Calculated properties

| crystal | space group | case | theory | remark | result |
|---|---|---|---|---|---|
| Si$_2$H$_6$ on CO-covered, Si-terminated Mo$_3$Si(110) (CO coverage 3.0 nm⁻²) | - | surface cell area 1.35 nm² | rev-vdW-DF2 | an adsorbate has partly split | smallest bond length between Si of the adsorbate and Mo of the surface 2.56 Å; shortest bond from adsorbate Si to surface Si 2.46 Å; smallest bond length between H of the adsorbate and Mo of the surface 1.84 Å; smallest bond length between H of the adsorbate and Si of the surface 1.75 Å; longest Si–H bond in the adsorbed species 1.67 Å; intramolecular Si–Si bond length of the adsorbed species 2.79 Å |
| amorphous form of Ga$_2$O$_3$ | - | O atom (bonded to 3 Ga; 3.73 Å from the defect) at interstitial H (charge -1; as H on metal; nearest metals Ga at 1.6 Å, Ga at 2.0 Å, Ga at 3.1 Å, Ga at 3.6 Å and Ga at 3.6 Å) | r2SCAN meta-GGA | such values missed their lab check; a learned potential made the glass; usually not the lowest form at this charge | oxygen-17 quadrupolar coupling C_Q 6.25 MHz; electric field gradient asymmetry parameter 0.24 |
| 4H-CSi | - | complex of a substitutional Mg impurity at the Si site and a substitutional Ti impurity at the Si site, on two quasi-cubic Si lattice sites, total spin moment 1 μB in the -1 charge state and 0 μB in the -2 charge state | HISS | such values missed their lab check | energy released on relaxing charge state -1 from the equilibrium geometry of charge state -2 to its own 0.45 eV; S (q = -1, from the q = -2 geometry) 6.3; effective phonon energy ħΩ in charge state -1, along the -1/-2 configuration coordinate 65 meV; energy released on relaxing charge state -2 from the equilibrium geometry of charge state -1 to its own 0.50 eV; S (q = -2, from the q = -1 geometry) 6.6; effective phonon energy ħΩ in charge state -2, along the -1/-2 configuration coordinate 71 meV |
| α-cristobalite SiO2(101) with 4.9 single silanols per nm² | - | band of the torsion of OH bonded to Si (one mode per cell) at the reacting site before the step O-HfCl(OH)2* + H2O → O-Hf(OH)3* + HCl (earlier: HfCl4 binds at O-H and loses Cl as HCl, then H2O replaces the grafted group's Cl with OH, releasing HCl (twice)), 1.6 nm² cell | r2SCAN+rVV10 | not checked against measurements | infrared intensity per cell for polarization perpendicular to the surface 15 km/mol |
| m-O$_2$Zr | - | substitutional Au impurity at the Zr site, charge 0, spin 1/2, about C1 symmetry, nucleus: O with 2 Zr at 2.08 to 2.12 Å and 1 O at 2.38 Å, with the most spin | DD-PBE0 on HSE06 geometries | this charge is never the stable one | isotropic ¹⁷O hyperfine constant A$_{iso}$ -40.4 MHz; axial component of the ¹⁷O hyperfine tensor, (A∥ − A$_{iso}$)/2 -117 MHz; C$_Q$(¹⁷O) -13.1 MHz; spin density integrated over the atom's Voronoi cell 0.774 electrons |
| lone Ni ad-atom on Rh(100) | - | - | r2SCAN+rVV10 | - | d$_{min}$(adatom–Rh) at the saddle point of the lowest-energy hopping path 2.30 Å; adatom height at the transition state of the easiest hop, relative to the clean surface's outermost atom 1.80 Å; Bader charge at the saddle point of the lowest-barrier hop 0.23 e; magnitude of the adatom's Hirshfeld spin moment at the transition state of the lowest-barrier hop 1.14 μ_B |
| Zr | P6$_3$/mmc, No. 194 | under [2-1-10] uniaxial tensile stress | r2SCAN meta-GGA | - | minimum Zr–Zr distance at maximum stress among atoms that are neighbors in the unstrained crystal 3.16 Å; largest separation of initially neighboring zirconium atoms at the highest stress reached 3.42 Å |
| van der Waals bilayer of monolayer H-MoTe$_2$ on polar monolayer CuBiP$_2$S$_6$ | - | √3×√3 on 1×1 cells, rotated by 30°, the polar layer strained to fit, as the polar layer's dipole switches from away from H-MoTe2 to toward it | rev-vdW-DF2 | not checked against measurements; sensitive to the choice of valence shells | energy change ΔE -0.93 meV/Å^2 |
| gaseous CoCp(PMe3) | - | name: (cyclopentadienyl)(trimethylphosphine)cobalt | r2SCAN-D4//ωB97X-D3(BJ) | not checked against measurements; more diffuse functions might bind the anion more; the ion is at best metastable | vertical detachment energy (VDE) of the anion 0.42 eV |
| shorted capacitor of wurtzite Al0.67Sc0.33N (0001) on Mo(110) and under Ru(0001) | - | 8 cation planes thick, ordered alloy with zigzag chains of the rarer cation, bcc Mo and hcp Ru strained to fit the film, abrupt single-domain model, polarized away from the top interface | r2SCAN+rVV10 | the same calculation in HSE06 missed its lab check | n-type Schottky barrier with polarisation pointing away from the interface 1.57 eV; electron Schottky barrier height with polarization pointing toward the interface 1.36 eV; hole injection barrier at the electrode from which the polarization points away 1.69 eV; Schottky barrier for holes Φ$_{Bp}$ (P toward the contact) 1.90 eV |
| Al$_2$Pt | Fm-3m, No. 225 | C1 (fluorite) structure, balanced biaxial tensile strain in (111), out-of-plane lattice spacing relaxed | r2SCAN meta-GGA | past the first instability in r2SCAN | Al–Al distance for the most elongated neighbor pair under 8% biaxial strain 3.209 Å; Al–Al distance for the most elongated neighbor pair under 10% biaxial strain 3.266 Å; Al–Al distance for the most elongated neighbor pair under 12% biaxial strain 3.320 Å; Al–Al distance for the most elongated neighbor pair under 14% biaxial strain 3.370 Å; Al–Al distance for the most elongated neighbor pair under 16% biaxial strain 3.415 Å; Al–Al distance for the most elongated neighbor pair under 18% biaxial strain 3.458 Å |
| H:Si/Ge(001) 2×1 (single Si top layer) | - | reaction H* + H* → H2(g) (recombinative desorption) at neighbouring atoms of two dimers in one row (Si-H and Si-H), 2.56 nm² surface cell | r2SCAN+rVV10 | - | R(H-H) in the transition-state geometry, new bond 0.82 Å; transition-state interatomic distance of the Si–H bond broken in the reaction, smaller of two values 2.22 Å; TS bond length of the longer of the two Si–H bonds that are cleaved 2.23 Å; lower bound on ν‡ (imaginary mode, absolute value) 365 cm^-1 |
| θ-Al2O3 | C2/m | Si on Al's site next to interstitial H, charge +1, spin 1/2, on the Al site with 4 O at a mean 1.77 Å, about C1 symmetry, nucleus: O with 1 H at 1.41 Å and 3 Al at 1.80 to 1.94 Å, 1.41 Å from the atom with the most spin | r2SCAN on HSE06 geometries | this charge is never the stable one; in a test radical the isotropic part was over 25% off the all-electron value | isotropic ¹⁷O hyperfine constant A$_{iso}$ -155 MHz; axial component of the ¹⁷O hyperfine tensor, (A∥ − A$_{iso}$)/2 -33.0 MHz |
| single Al adatom at an Bi-substituted A-type step of Al(111), with every second edge atom replaced by Bi | - | - | transition-state theory on RPBE with r2SCAN+rVV10's prefactor | the same calculation in r2SCAN+rVV10 missed its lab check on barriers; the adatom is metastable, as it's lower once it enters or rearranges the surface; the added element's arrangement is assumed; the prefactor is assumed, and may be tenfold off; only a scale, as the barrier is under 3 kT | single-path rate of adatom descent at the step via atomic exchange at 25 °C 1.6e+12 s⁻¹; single-path rate of adatom descent at the step via atomic exchange at 100 °C 1.9e+12 s⁻¹; single-path rate of adatom descent at the step via atomic exchange at 250 °C 2.3e+12 s⁻¹; single-path rate of adatom descent at the step via atomic exchange at 400 °C 2.6e+12 s⁻¹ |
| a shorted capacitor of polar (Pca21) Hf0.5Zr0.5O2 (001) between Ti-ended TiN(111) electrodes | - | 8 cation planes thick, ordered alloy, rock-salt TiN strained to fit the film, abrupt single-domain model, polarization counted from cubic fluorite, polarized from bottom to top, with one added O atom in the top electrode, one per 79 Å², neutral cell | r2SCAN+rVV10 | not checked against measurements; an electrode reconstructed; the defect may be spread over several sites; the film became distorted at an interface | relaxed nearest-neighbor O–Ti distance for the added O 2.10 Å; distance from the added O to the nearest O (after relaxation) 2.88 Å; relaxed nearest-neighbor O–N distance for the added O 2.94 Å |
| intermediate of the gas-phase ligand exchange Pt(acac)2 + Al(CH3)2Cl → Pt(acac)Cl + Al(acac)(CH3)2 | - | singlet, with both the old and the new bonds; acac: acetylacetonate | ωB97X-D3(BJ) | - | distance between the Al and O atoms that become bonded in the reaction 1.83 Å; Mayer bond index of the Al-O bond that the reaction creates 0.74 |
| SiTi | Pnma, No. 62 | substitutional W impurity at the Ti site | PBEsol on r2SCAN geometries | not checked against measurements | solution energy of W relative to bulk W and bulk Ti 1.45 eV |
| amorphous indium zinc oxide with an atomic In:Zn ratio of 1:2 | - | Zn atom (neighbours O at 1.89, 2.01, 2.02 and 2.03 Å; nearest metal Zn at 2.72 Å; 2.65 Å from the defect) at an O vacancy (charge +2; the missing O was bonded to 1 In and 3 Zn; nearest metals Zn at 1.9 Å, Zn at 2.3 Å, In at 2.3 Å, Zn at 2.6 Å and Zn at 2.9 Å) | HSE06 on r2SCAN geometries | such values missed their lab check; a learned potential made the glass | C_Q(⁶⁷Zn) 32.4 MHz; electric field gradient asymmetry parameter 0.48 |
| amorphous gallium zinc oxide with an atomic Ga:Zn ratio of 1:5 | - | O atom (bonded to 1 Ga and 2 Zn; 3.54 Å from the defect) at interstitial H (charge -1; as a hydroxyl; nearest metals Zn at 2.5 Å, Zn at 2.5 Å, Zn at 2.6 Å, Zn at 2.6 Å and Zn at 2.9 Å) | r2SCAN meta-GGA | such values missed their lab check; a learned potential made the glass; it may ionize in a larger cell; metals trap two of the electrons, and in HSE06 such forms are almost never as stable as charge +1; includes a lasting rearrangement of the glass | oxygen-17 quadrupolar coupling C_Q 5.42 MHz; electric field gradient asymmetry parameter 0.62 |
| gaseous SiH2(CO) | - | name: carbonyldihydridosilicon | G0W0@ωB97X-D3(BJ)//ωB97X-D3(BJ) | not checked against measurements | electron binding energy of occupied level 6, numbered downward from the highest with degenerate levels taken together 20.5 eV; electron binding energy of occupied level 7, numbered downward from the highest with degenerate levels taken together 36.1 eV |
| Hg-doped InP (F-43m, 6.1×10²⁰ cm⁻³, 3.12% of In sites substituted) | - | non-SOC calculation, ordered array of charge-neutral dopants, undoped r2SCAN+rVV10 cell parameters | r2SCAN meta-GGA | the same calculation in HSE06 missed its lab check | Burstein–Moss shift ΔE$_{BM}$ (undoped host, rigid bands, same hole concentration) 0.324 eV; optical effective mass m*$_{opt}$ (undoped host, rigid bands, same hole concentration) 0.512 m₀; unscreened ħω_p (undoped host, rigid bands, same hole concentration) 1.28 eV |
| isolated Pd adatom at the A-type step (square microfacet) of Ag(111) | - | - | transition-state theory on PBEsol with r2SCAN+rVV10's prefactor | the same calculation in r2SCAN+rVV10 missed its lab check on barriers | Γ$_{hop}$ per path for step descent at 25 °C 0.19 s⁻¹; Γ$_{hop}$ per path for step descent at 100 °C 76 s⁻¹; Γ$_{hop}$ per path for step descent at 250 °C 68000 s⁻¹; Γ$_{hop}$ per path for step descent at 400 °C 3e+06 s⁻¹ |
| adsorbate-free Mo(110) | - | band of the skeletal bend at CH bonded to two C and three Mo (the 2nd highest in wavenumber of 5 such; 2 modes per cell) at the reacting site after the step Pt(MeCp)Me3 → Pt(MeCp)Me2* + Me*, cell area 1.1 nm² | r2SCAN+rVV10 | such values missed their lab check in r2SCAN+rVV10; other bonds also changed, which the equation doesn't show; the product may have lower forms | intensity-weighted band centre (harmonic) 558 cm^-1; harmonic wavenumber ν̃ of the deuterated analogue (D instead of H) 494 cm^-1 |
| wurtzite GaN | P63mc | Fe on Ga's site next to interstitial Li, charge 0, spin 2, about Cs symmetry, nucleus: Fe with 4 N at 1.97 to 2.15 Å and 1 Li at 2.33 Å, part of the defect and with the most spin | HSE06 hybrid DFT | - | spin density integrated over the atom's Voronoi cell 3.626 electrons; N$_s$↑ − N$_s$↓ in the atom's PAW sphere 0.027 electrons; local p-channel spin population (PAW-sphere projection) 0.063 electrons; d-orbital spin population in the atom's PAW sphere 3.432 electrons |
| zinc-blende GaP | F-43m, No. 216 | substitutional As impurity at the Ga site, charge -1, spin 1/2, about C3v symmetry, nucleus: P with 4 Ga at 2.36 Å, 5.91 Å from the atom with the most spin, mean of 6 alike | PBEsol on HSE06 geometries | a mean over unlike nuclei or directions | spin density integrated over the atom's Voronoi cell 0.006 electrons |
| gaseous BrCl | - | name: bromine monochloride | binary-encounter-Bethe (BEB) theory on Hartree-Fock orbitals with an ωB97M-V threshold | this method missed its lab check | total electron ionization (EI) cross-section maximum 7.17 Å² |
| hydrolysis of the Si-Si bond in Si(SiH$_3$)(OH)$_2$-SiH$_3$ (a cluster model of silicon) in aqueous solution | - | associative mechanism in pure water, 6 extra explicit H2O, alternative to the lowest-energy path found | LC-ωPBE-D3(BJ)/SMD//B3LYP-D4 | this method missed its lab check | largest free energy barrier at 25 °C measured from the reactants or any preceding minimum 97.4 kJ/mol |
| amorphous InGaZnO$_4$ surface with OH at an areal density of 6.9 nm⁻² | - | surface O atom (bonded to Ga and In, and to Hf of the adsorbate; 0.4 Å below the adsorbate-free surface's top heavy atom) beside reacted Hf(NEtMe)4 (turned into C12H33HfN4 (with H from the slab, on Ga and O)), areal coverage of 0.43 per square nanometer | r2SCAN on r2SCAN+rVV10 geometries | one small patch, and a learned potential made the glass; the surface is metastable, as it has a lower form; other products may be lower | net Bader charge of the oxygen atom in the ground state -1.29 e; final-state Bader charge of O, including the core-hole charge -0.79 e |
| an extra O atom in amorphous Ti47N33O20 | - | in one cell, at the most stable site, with nearby atoms Ti 1.97, Ti 1.98, Ti 2.08, Ti 2.19 Å away, without zero-point energy | PBEsol on rescaled r2SCAN geometries | not checked against measurements; the glass itself settled at a site, which makes this unsure; a most stable site has a host atom moved to another place, and a lower one may have been missed; a learned potential made the glass | energy of solution per solute atom at the most favorable site with respect to gas-phase triplet O$_2$ -5.05 eV |
| CuAu-ordered Ga$_{0.5}$Al$_{0.5}$As | P-4m2, No. 115 | substitutional vanadium impurity at the Al site, ordered structure, atoms exchanged with the bulk elements | r2SCAN with HSE06 band edges | not checked against measurements | ΔH$_f$ (E$_F$ = E$_{VBM}$ + E$_g$/2) 1.12 eV; energetically most favorable charge state, Fermi level halfway between VBM and CBM 0.00 e |
| reorganized amorphous Si$_3$N$_4$ network with fluorine and NH present | - | one impact of a neutral 5 eV H atom, 0° incidence, line of flight 1.77 Å from H located 0.7 Å above the top and 1.30 Å from N located at the top, surface temperature 0 K, depths relative to the host's highest atom, below positive | r2SCAN molecular dynamics | one trajectory, not a mean; a learned potential made the glass | E$_k$(projectile) at t = 12.4 fs 1.51 eV; E$_k$(projectile) at t = 14.7 fs 2.87 eV; E$_k$(projectile) at t = 19.4 fs 4.28 eV; E$_k$(projectile) at t = 26 fs 4.00 eV; E$_k$(projectile) at t = 33.1 fs 4.10 eV; E$_k$(projectile) at t = 37.5 fs 4.33 eV |
| Zr(C2H5)CpCl2 adsorbed on Al-terminated D023-ZrAl3(110) | - | - | rev-vdW-DF2 | this method missed its lab check; a bond is so stretched that an adsorbate may be little more than its pieces | energy of formation from Zr(s), CH$_4$(g), HCl(g) and H$_2$(g) 1.55 eV |